Computed values

r2SCAN predicts that Nb₃C₂ in P4/mbm, tetragonal (at the lattice parameters of Nb₃B₂) (remark: without LO-TO splitting) has a highest-frequency Γ mode without LO–TO splitting of 518 cm⁻¹.
PBEsol predicts that La4CuIn3 in Pmm2 (+0.5% uniaxial strain along [010]) has a mean density of states in a window of roughly ±0.2 eV centred on E_F of 1.039 states/eV per atom, a strain-induced change in total energy of 0.052 meV/atom and a uniaxial stress (+ tensile, − compressive) of 0.131 GPa.
r2SCAN gives Sc₂CaSnO₆ in R3, rhombohedral (remark: without LO-TO splitting) a highest-frequency Γ mode without LO–TO splitting of 659 cm⁻¹.
PBEsol predicts that HfRu₂P₂ in I4/mmm, tetragonal has a stiffness matrix element C33 of 418.7 GPa, a stiffness matrix element C44 of 61.14 GPa, a ν_H of 0.323, a longitudinal sound speed in the polycrystalline material of 5.953 km/s, a polycrystalline transverse sound velocity of 3.045 km/s and a Debye temperature Θ_D from the average sound velocity of 418.5 K.